## cubic Pt in Fm-3m, substrate-free layer, 0.68 nm thick, parallel to the (111) plane, thickness: 3 atomic layers, adsorbate: Cl (ordered, top side only), coverage: 7.5 atoms/nm²
r2SCAN on rescaled PBEsol geometries results
remark: this method missed its lab check on elements' work functions
average work function of the top and bottom surfaces: 5.71 eV